crystal; symmetry; method; remark; B0 [GPa]
TaCo5; C2/m; r2SCAN meta-GGA; -; 206
Li₆Ni; R3̄m; PET-OMat-S (machine-learned potential); -; 22
HfMgMn₂O₆; R3; MACE-MPA-0 (machine-learned potential); -; 146
Sn₂SrTe₃; P3̄m1; HSE06 hybrid DFT; -; 40
BeHg₃S₂Se₂; Cmm2; r2SCAN meta-GGA; -; 60
Sr3NiO4; Pm-3m; AM05+U; not the ground state; 99
Ni4Cd3Al; I4/mmm; MACE-MPA-0 (machine-learned potential); -; 117
Hf6C; P-31m; PET-OMAD-S (machine-learned potential); -; 107
BaGeF; R-3m; PET-MAD-S 1.6 (machine-learned potential); -; 52
Br₆K₂Ta; Fm3̄m; MACE-MPA-0 (machine-learned potential); -; 9
CaCl₈MgSr₂; Cmmm; MACE-MPA-0 (machine-learned potential); -; 30
double perovskite Ba₂O₆UZn; -; DFT (PBEsol); -; 122
CsCu₂H₃O₁₀S₂; C2/m; SevenNet-0 (machine-learned potential); -; 20
Fe₅Pd₄Pt; Cmmm; EAM (force field); -; 177
Al₅N₆TlZr₁₂; P6̄2m; PET-OMat-S (machine-learned potential); -; 128
CsH₄RbZn; Cmcm; PET-OMat-S (machine-learned potential); -; 12